Q: What does r2SCAN+rVV10 with HSE06 band edges give for SrMnO3(110)/AlSb(110)?
A: The barrier height for holes going from SrMnO3 to AlSb is -1.56 eV and the barrier height for electrons going from AlSb to SrMnO3 is -1.16 eV.

Q: What does r2SCAN+rVV10 with HSE06 band edges give for KBr(100)/SrSe(100)?
A: The barrier height for holes going from KBr to SrSe is -1.96 eV and the barrier height for electrons going from SrSe to KBr is 0.62 eV.

Q: What does r2SCAN+rVV10 give for ZnSnAs2(100)/BeTe(100), lattice match 2 (remark: not checked against measurements)?
A: The barrier height for holes going from ZnSnAs2 to BeTe is 0.63 eV and the barrier height for electrons going from BeTe to ZnSnAs2 is -1.12 eV.

Task: estimate the HSE06 + spin-orbit coupling result for the Cd0.4375Mg0.5625S0.875Se0.125/Mg0.5625Cd0.4375S heterojunction on GaAs(001).
Answer: barrier height for electrons going from Cd0.4375Mg0.5625S0.875Se0.125 to Mg0.5625Cd0.4375S 0.027 eV, barrier height for holes going from Cd0.4375Mg0.5625S0.875Se0.125 to Mg0.5625Cd0.4375S 0.162 eV, theoretical band gap of Cd0.4375Mg0.5625S0.875Se0.125 3.067 eV and theoretical band gap of Mg0.5625Cd0.4375S 3.256 eV

Task: estimate the r2SCAN+rVV10 result for Co(0001) on TiSi2(111) (C49 structure).
Answer: interfacial separation 1.67 Å

Task: estimate the a dielectric-dependent hybrid + spin-orbit coupling result for the β-Al0.25In0.25Ga1.5O3/β-Ga2O3 heterojunction on β-Ga2O3(001).
Answer: barrier height for electrons going from β-Al0.25In0.25Ga1.5O3 to β-Ga2O3 -0.003 eV, theoretical band gap of β-Al0.25In0.25Ga1.5O3 5.036 eV and theoretical band gap of β-Ga2O3 5.041 eV

Q: What does r2SCAN+rVV10 with HSE06 band edges give for CdF2(110)/DyNiSb(110) (remark: 4f levels left out)?
A: The barrier height for holes going from CdF2 to DyNiSb is -5.16 eV and the barrier height for electrons going from DyNiSb to CdF2 is -0.37 eV.

Task: estimate the r2SCAN+rVV10 with HSE06 band edges result for V2GaC(0001)/rhombohedral InSe(0001) (remark: this method failed a lab check: a barrier's change between two metals on one substrate).
Answer: electron Schottky barrier 0.63 eV and hole Schottky barrier 0.49 eV